DFT results

| Crystal | Space group | System | Method | Result |
|---|---|---|---|---|
| TiAl<sub>5</sub>(010) surface | C2/m, no. 12 | 8.5 Å film | PBEsol+DMFT | largest lasting moment of a d shell in the paramagnet 0.220 μB; largest instantaneous moment of a d shell 1.688 μB; mass enhancement of the quasiparticles 1.133 |
| TaCo<sub>4</sub>Cu | F-43m, no. 216 | - | optB86b-vdW | density of states within about 0.4 eV of the Fermi level 1.297 states/eV per atom; spin polarisation near the Fermi level -44.50 %; largest spin moment on one atom 0.785 μB |
| Fe2Co3Ni2 | - | (100) film, about 8 Å thick (on the ordered crystal's own axes) | DFT (r2SCAN) | density of states within about 0.2 eV of the Fermi level 0.714 states/eV per atom; spin polarisation near the Fermi level -62.15 %; largest spin moment on one atom 3.219 μB |
| wurtzite gallium phosphide | - | Pd-for-Ga substitution, 1 in 18 | PET-OMat-S (machine-learned potential) | substitution energy 1.73 eV |